First-principles data

Calculations on Li2CoO3 (Fdd2) with r2SCAN+U yield a magnetic moment of 0.0 Bohr magnetons per atom.
With r²SCAN, we obtain for ThGaAl (P-6m2) a ΔHf of -0.6 eV per atom.
With PBEsol+DMFT at 600 K, we obtain for BaCrCl4 (I4/mcm) (double counting: following, kelvin: 600) a magnetic-ion share of the DMFT DOS at the gap edge where that share is smaller (0 if gapless or if a wide band sets the gap) of 77 % and a mean long-time local moment on chromium in dynamical mean-field theory of 4.0 Bohr magnetons.
Calculations on silver phosphate (Ccc2) with r²SCAN yield a calculated band gap of 0.7 eV.
With r²SCAN, we obtain for BaNiGe3 (I4mm) a ΔHf of -0.4 eV per atom.
Calculations on kesterite-type Cu2ZnGeTe4 (temperature: 300) with a constant relaxation time in r2SCAN with spin-orbit coupling yield a Seebeck coefficient α (no doping, 300 K) of -37 uV/K.
Calculations on NaYPb (P6_3/mmc) with r²SCAN yield a crystal density of 6.40 g cm⁻³, a signed distance to the hull of all other phases (positive above) of 0 meV per atom, a cohesion energy of 3.20 eV per atom and an electronic density of states at the Fermi level N(EF) of 0.08 per eV per atom.
With r²SCAN, we obtain for MnV2O5 (C2/c) (transition: Curie) a magnetic disordering energy of 44 meV per spin, a ratio of spin-disordered to spin-ordered local moment magnitude of 93 % and a P(spin-disordered) − P(spin-ordered) of -0.3 GPa.
With DFT (HSE06), we obtain for RbLiMnO2 (Amm2) a HSE06 starting-point band gap for G0W0 of 2.02 eV.
With r2SCAN+U, we obtain for CuCoO3 (R-3) a ΔHf of -0.9 eV per atom.
Calculations on CsLiHg2Br6 (P3_2) with r2SCAN+rVV10 yield a shear modulus of elasticity of 4.9 GPa and an E-modulus of 13 GPa.
Calculations on strontium metaniobate (P-31m) with r²SCAN yield a ΔHf of -3.1 eV per atom.